Calculated properties

- the Σ5 (210)[001] symmetric tilt grain boundary in fcc Ir, pulled along its normal at 0 K with the lateral lattice held, 30-site bicrystal 3.9 Å across at its narrowest with boundaries 13 Å apart, 450 eV cutoff, strain counted from the clean bicrystal's length: r2SCAN (remark: less sure, as a step didn't converge; a rearranged structure's, as it gave way in part first, so it may depend much on the loading steps) interatomic distance of the Ir-Ir pair the load elongates most, at the ideal strength point 4.62 angstrom, radius of the largest void at peak stress, measured to the nearest nucleus 2.8 angstrom, maximum transverse slip between neighbouring atoms at the ideal strength point 2.6 angstrom